Simulation summary

formula & space group & case & theory & remark & change in relaxed ideal work of fracture per O atom (energy at the new surface minus that in the bulk, negative if embrittling) [eV] & relative change in relaxed W$_{sep}$ vs. the pure crystal [%] & relaxed W$_{sep}$ (total for the two surfaces) [J/m^2] \\
\hline
CoSi$_{2}$ & Fm$\bar{3}$m & cleavage along a (111) plane doped with O at Si sites, fluorite prototype, 2.05 O/nm² or 1 per 4 primitive cells in the plane, uncharged cell, cleavage between planes with d = 1.53 Å, Si outermost on both fracture surfaces & r²SCAN+rVV10 on r²SCAN geometries & not checked against measurements; r2SCAN probably overstates the clean faces' magnetism & -1.71 & -14.6 & 3.28 \\